DFT results

Crystal & Space group & Functional & Theoretical band gap [eV] \\
\hline
barium scandium oxide (Ba$_{2}$Sc$_{2}$O$_{5}$) & Pbam & hybrid DFT (HSE06) & 4.19 \\